DFT results

* aqueous etch step in which H2O, aided by ethylenediamine (en), breaks the Si-O bond of the SiO2 model cluster Si(OSiH3)2F-OSiH3, 3 additional explicit water molecules, 1 M etchant, associative mechanism: ωB97M-V/SMD//B3LYP-D4 (remark: this method missed its lab check) electronic energy of the reactant complex relative to the separated reactants -32.8 kJ/mol, electronic energy of the first transition state relative to the separated reactants (Si-O forms and H transfer) -24.5 kJ/mol, electronic energy of the first intermediate relative to the separated reactants (adduct) -92.4 kJ/mol, electronic energy of the second transition state relative to the separated reactants (H transfer) -62.9 kJ/mol, electronic energy of the second intermediate relative to the separated reactants (adduct) -64.1 kJ/mol, electronic energy of the third transition state relative to the separated reactants (Si-O breaks) -48.1 kJ/mol
* aqueous cleavage of the Si-Si bond of Si(OSiH3)(SiH3)(OH)-SiH3 (a cluster model of silicon with oxygen) by OH⁻, 3 additional explicit water molecules, 1 M etchant, associative mechanism: ωB97M-V/SMD//B3LYP-D4 (remark: this method missed its lab check) electronic energy of the reactant complex relative to the separated reactants -85.8 kJ/mol, electronic energy of the first transition state relative to the separated reactants (Si-O forms and H transfer) -36.1 kJ/mol, electronic energy of the first intermediate relative to the separated reactants (adduct) -77.2 kJ/mol, electronic energy of the second transition state relative to the separated reactants (Si-Si breaks) -70.4 kJ/mol, electronic energy of the second intermediate relative to the separated reactants (with the bond broken and a new group on the center) -90.9 kJ/mol, electronic energy of the third transition state relative to the separated reactants (H transfer) -78.5 kJ/mol
* breaking of the Si-N bond by OH⁻(aq) in SiN_x modeled as the cluster Si(NH2)(OH)2-NH2, 3 additional explicit water molecules, 1 M etchant, associative mechanism: ωB97M-V/SMD//B3LYP-D4 (remark: this method missed its lab check) electronic energy of the reactant complex relative to the separated reactants -70.8 kJ/mol, electronic energy of the first transition state relative to the separated reactants (Si-O forms and H transfer) -18.8 kJ/mol, electronic energy of the first intermediate relative to the separated reactants (adduct) -62.9 kJ/mol, electronic energy of the second transition state relative to the separated reactants (H transfer) -42.6 kJ/mol, electronic energy of the second intermediate relative to the separated reactants (adduct) -69.2 kJ/mol, electronic energy of the third transition state relative to the separated reactants (H transfer) -56.7 kJ/mol
* the aqueous cleavage of the Si-N bond of Si(NH2)2(OH)-NHSiH3 (a cluster model of silicon nitride) by HF with H3O⁺, 3 further explicit waters, etchant at 1 mol/L, its parts already together, associative path: ωB97M-V/SMD//B3LYP-D4 (remark: this method missed its lab check) electronic energy of the reactant complex relative to the separated reactants -102.0 kJ/mol, electronic energy of the first transition state relative to the separated reactants (Si-F forms and H transfer) -83.2 kJ/mol, electronic energy of the first intermediate relative to the separated reactants (adduct) -143.9 kJ/mol, electronic energy of the second transition state relative to the separated reactants (2 H transfers) -142.9 kJ/mol, electronic energy of the second intermediate relative to the separated reactants (adduct) -198.5 kJ/mol, electronic energy of the third transition state relative to the separated reactants (Si-O forms) -162.8 kJ/mol